DFT results

Sn2O3 [C2/m, monoclinic] | r2SCAN+D3(BJ) | cell parameter a 14.58 Å | lattice parameter b 3.214 Å | length of lattice vector c 7.920 Å | crystallographic density Dx 6.013 g/cc | mean nearest-neighbor separation 2.072 Å | interaxial angle β in the conventional cell 121.8 °
SbTeSe [C2/m, monoclinic] | r2SCAN | cell parameter a 14.38 Å | lattice parameter b 4.218 Å | length of lattice vector c 6.895 Å | crystallographic density Dx 5.729 g/cc | mean nearest-neighbor separation 2.643 Å | interaxial angle β in the conventional cell 114.5 °